clean monoclinic HfO₂(1̄11) slab, Co atom (in C11H10Co2O5; bonded to 4 C and Co, and to O of the surface) of the adsorbed product of the step CCTBA → CO* + C11H10Co2O5* (CCTBA dissociates at its Co-C bond), areal coverage of 0.76 per square nanometer by HSE06 ΔSCF on r²SCAN+rVV10 geometries (remark: its lab check passed, but had no case like this; its calibration, in a metal, may not carry over; the product may have lower forms; less sure for a transition metal in a compound) → core-level Co 2p3/2 binding energy (from the vacuum level of the adsorbate-free surface, calibrated to one measured line) 785.87 eV